Computed values

SiH3(NiPr2)/In0.5Ga0.5As(110) adsorption system with a bare substrate, molecular adsorption, coverage 0.69 nm⁻²
functional: rev-vdW-DF2//r2SCAN+rVV10
remark: the same calculation in r2SCAN+rVV10 missed its lab check; the alloy is an ordered stand-in
E_slab+ads − E_slab − E_ads,free: -0.71 eV

SiMe3(NMe2) adsorbed on GaN(10-10), with one OH on each top Ga and one H on each top N, coverage 1.01 per nm², intact
functional: HSE06-D3//r2SCAN+rVV10
remark: not checked against measurements
E_slab+ads − E_slab − E_ads,free: -0.82 eV

N2 adsorbed on hydroxylated monoclinic HfO2(001), with 7.6 bridging OH per nm², coverage 0.95 per nm², intact
functional: HSE06-D3//r2SCAN+rVV10
remark: not checked against measurements
E_slab+ads − E_slab − E_ads,free: -0.21 eV

Zr(CH3O)(MeCp)2(CH3) adsorbed on Al-terminated D023-ZrAl3(110)
functional: optB88-vdW//rev-vdW-DF2
remark: the same calculation in rev-vdW-DF2 missed its lab check
chemisorption or physisorption energy (negative if bound): -1.47 eV
formation energy taking Zr(s), CH4(g), H2O(g) and H2(g) as the reference states: 9.45 eV

MeOH adsorbed on GaAs(100)-(2×2), ending in As-S pairs, molecular adsorption, coverage 0.78 nm⁻²
functional: rev-vdW-DF2//r2SCAN+rVV10
remark: not checked against measurements
E_slab+ads − E_slab − E_ads,free: -0.51 eV

CH3 adsorbed on (112)-oriented, Si-terminated tetragonal MoSi2 after prior adsorption of 5.6 I atoms/nm², slab area 1.24 × 10⁻¹⁴ cm² per cell
functional: rev-vdW-DF2
remark: this method missed its lab check on clean surfaces; the surface itself rearranges; the search may have missed a lower arrangement of the layer
chemisorption or physisorption energy (negative if bound): -2.07 eV
adsorption energy difference from the bare surface (positive if weaker): 0.77 eV

Al(CH3)3/Al-terminated RuAl(100) with an F precoverage of 13.0 nm⁻², slab area 1.07 × 10⁻¹⁴ cm² per cell
functional: RPBE//rev-vdW-DF2
remark: the same calculation in rev-vdW-DF2 missed its lab check on clean surfaces; the surface itself rearranges; the layer rearranges into a higher form than its reference, and a lower one may exist
chemisorption or physisorption energy (negative if bound): 0.11 eV

CH3 adsorbed on Al-terminated Al3Ta(110) precovered with 7.2 Br per nm², 1.4 nm² cell
functional: RPBE//rev-vdW-DF2
remark: the same calculation in rev-vdW-DF2 missed its lab check on clean surfaces; the surface itself rearranges; the layer rearranges into a lower form than its reference; may include a further rebuilding of the surface
chemisorption or physisorption energy (negative if bound): -1.16 eV
adsorption energy difference from the bare surface (positive if weaker): 0.63 eV

Rh(CH2CHCH2)(CO)2 on CH2CHCH2/Rh(211) at a precoverage of 1.9 CH2CHCH2/nm², slab area 1.07 × 10⁻¹⁴ cm² per cell
functional: r2SCAN+rVV10//rev-vdW-DF2
remark: the same calculation in rev-vdW-DF2 missed its lab check on clean surfaces; the layer rearranges into a higher form than its reference, and a lower one may exist; the slab's lower magnetic state isn't used
chemisorption or physisorption energy (negative if bound): -4.09 eV
adsorption energy difference from the bare surface (positive if weaker): 0.82 eV

O3 on the (0001) surface of ruthenium precovered with 5.9 chlorine atoms per nm², slab area 1.02 × 10⁻¹⁴ cm² per cell
functional: r2SCAN+rVV10//rev-vdW-DF2
remark: the same calculation in rev-vdW-DF2 missed its lab check on clean surfaces; an adsorbed state may be short-lived; it may split as it lands
chemisorption or physisorption energy (negative if bound): -3.09 eV

MoF6 on the (110) surface of molybdenum precovered with 10.7 oxygen atoms per nm², slab area 1.12 × 10⁻¹⁴ cm² per cell
functional: rev-vdW-DF2
remark: this method missed its lab check on clean surfaces; the layer rearranges into a higher form than its reference, and a lower one may exist; an adsorbed state may be short-lived; the layer has a lower arrangement that the search missed
chemisorption or physisorption energy (negative if bound): -1.38 eV
adsorption energy difference from the bare surface (positive if weaker): 1.22 eV

cyclo[C(CH2)CHCHCHCH] adsorbed on Si-terminated ZrSi2(021) (axes c < a < b)
functional: rev-vdW-DF2
remark: this method missed its lab check
chemisorption or physisorption energy (negative if bound): -2.32 eV
formation energy w.r.t. CH4(g) + H2(g): 5.52 eV

WF6 on the (101) surface of α-cristobalite SiO2 carrying 4.9 OCH3 groups per nm², molecular adsorption, coverage 0.61 nm⁻²
functional: RPBE-D3//r2SCAN+rVV10
remark: not checked against measurements
E_slab+ads − E_slab − E_ads,free: -0.29 eV

Co(CH2CHCH2)(CO)3/Si-terminated CoSi2(111) with an H precoverage of 8.1 nm⁻², slab area 1.49 × 10⁻¹⁴ cm² per cell
functional: r2SCAN+rVV10//rev-vdW-DF2
remark: the same calculation in rev-vdW-DF2 missed its lab check on clean surfaces; the layer has a lower arrangement that the search missed
chemisorption or physisorption energy (negative if bound): -1.20 eV

ClF3-adsorbed hydroxylated wurtzite ZnO(0001) slab with 5.6 bridging OH/nm², molecular adsorption, coverage 0.92 nm⁻²
functional: rev-vdW-DF2//r2SCAN+rVV10
remark: not checked against measurements; partly dissociated, with a bond stretched by over 18%; the slab has an unscreened polarization field; at best metastable, as a reacted form is lower in r2SCAN+rVV10; a bond of the surface opens
E_slab+ads − E_slab − E_ads,free: -1.95 eV

ClF3/hydroxylated β-Ga2O3(010) with terminal and bridging OH coverages of 5.8 and 5.8 nm⁻² respectively, molecular adsorption, coverage 0.73 nm⁻²
functional: ωB97M-V//r2SCAN+rVV10
remark: not checked against measurements; partly dissociated, with a bond stretched by over 18%; at best metastable, as a reacted form is lower in r2SCAN+rVV10
E_slab+ads − E_slab − E_ads,free: -0.92 eV